Simulation summary

RuPdPtO6 in P312 | PBEsol+DMFT | largest long-lived d-shell local moment in the paramagnetic state 1.696 μB | largest instantaneous d-shell magnetic moment 2.074 μB